- AlZr7N8 (Fm-3m), neutral V_N, in the nitrogen-rich limit: r2SCAN formation energy E_f 3.5 eV
- Y11Al20WO48 (F222): HSE06 computed minimum direct energy gap 2.25 eV